With r2SCAN meta-GGA, we obtain for B bound to a monovacancy in hexagonal Ti (titanium) (P6<sub>3</sub>/mmc) (nearest neighbors of B: 12 Ti) (remark: not checked against measurements) a binding energy of interstitial B to the vacancy (positive if they attract, without zero-point energy) of 1.07 eV and a binding energy of interstitial B to the vacancy (positive if they attract, with zero-point energy) of 1.14 eV.

With PBEsol on rescaled r2SCAN geometries, we obtain for B trapped at a vacancy of Al in OsAl (Pm-3m) (B next to 8 Os and 6 Al) (remark: not checked against measurements; the lone vacancy reconstructs, with one Os atom moved from its own site to a site of Al) a binding energy of interstitial B to the vacancy (positive if they attract, without zero-point energy) of 2.26 eV and a binding energy of interstitial B to the vacancy (positive if they attract, with zero-point energy from r2SCAN) of 2.36 eV.